Calculated properties

Task: estimate the DFT (PBE) result for the (11-20) rhombohedral CdZnS2 surface [R3m, No. 160] (thickness t = 8.0 Å).
Answer: γ_surf 0.32 J/m²

Q: What does DFT (PBE) give for neutral Va(Si) in willemite-II silicon nitride (28-atom simulation cell, N-rich chemical potentials) (remark: doubtful: it includes the strain energy of another functional's geometry)?
A: The ΔE_f is 7.61 eV.

Task: estimate the DFT (PBE) result for the (11-20) trigonal MgZn3O4 surface [P3m1, No. 156] (thickness t = 8.1 Å) (remark: doubtful: it includes the strain energy of another functional's geometry).
Answer: γ_surf 1.21 J/m²

Q: What does DFT-LDA give for the (111) cubic cesium hexachlorogermanate surface [Fm-3m, No. 225] (thickness t = 11.4 Å)?
A: The theoretical band-gap energy is 2.08 eV.

Q: What does r²SCAN+D3(BJ) give for Bi(Sn) (site 4 of 4) in monoclinic Sn4S7Se [Pm, No. 6] (1 out of 8)?
A: The cell length a is 6.415 Å, the cell length b is 3.712 Å, the lattice constant c is 11.96 Å, the doped-site bond distance d_avg, averaged over the 6 nearest neighbours is 2.719 Å and the relative variation of the volume per atom is 1.368 %.

Q: What does DFT-LDA give for the (11-20) rhombohedral SrAgCuSi surface [R3m, No. 160] (thickness t = 8.4 Å)?
A: The density of states within about 0.2 eV of the Fermi energy is 0.324 states/eV per atom.

Q: What does r2SCAN meta-GGA give for neutral Va(B) in rhombohedral RbBe2BO3F2 [R32, No. 155] (calculated in a cell of 36 atoms)?
A: The average displacement of first-nearest-neighbor atoms away from the defect site is 0.089 Å and the largest host-atom relaxation distance is 0.089 Å.

Q: What does DFT-LDA give for the (010) surface of SrCaH4 [Pmc21] (20.8 Å film) (remark: doubtful: it includes the strain energy of another functional's geometry)?
A: The γ_surf is 0.80 J/m².

Q: What does HSE03 give for orthorhombic Pb2TiHfO6 [Pmm2, No. 25]?
A: The theoretical largest E_g near the Fermi energy is 3.270 eV and the theoretical E_gap (HOMO-LUMO) is 3.270 eV.

Q: What does DFT (PBEsol) give for the (010) Pt2Mo-type VNi2 surface (thickness t = 5.3 Å)?
A: The density of states within about 0.2 eV of the Fermi energy is 1.745 states/eV per atom.

Q: What does r2SCAN meta-GGA give for orthorhombic Ti3CN2 [Immm, No. 71]?
A: The density of states within about 0.4 eV of the Fermi energy is 0.333 states/eV per atom.

Task: estimate the DFT (PBEsol) result for the (11-20) rhombohedral Pb2SSe surface [R-3m, No. 166] (thickness t = 6.4 Å).
Answer: mean NN distance 2.889 Å, film thickness measured between the outermost atomic centers 4.192 Å and separation of the closest pair of atoms 2.854 Å